Compound & Case & Functional & Remark & Result \\
\hline
3-atom Cu cluster adsorbed on H-passivated Si(100)-2×1, one H bonded to every dimer atom & most stable cluster geometry obtained, surface reaction not included & r²SCAN+rVV10 & this method missed its lab check; rests on an intact structure that is metastable against reacting with the surface; the flat form isn't level & formation energy per atom relative to the bulk metal 1.49 eV; per-atom atomization energy of the supported cluster, to free atoms and the bare surface 2.65 eV \\
a 5-atom Co cluster on bare TiN(100) & lowest form found, unreacted with the surface & r²SCAN+rVV10 & this method missed its lab check; the reference is hcp Co, though this method puts fcc lower & formation energy per atom relative to the bulk metal 1.39 eV \\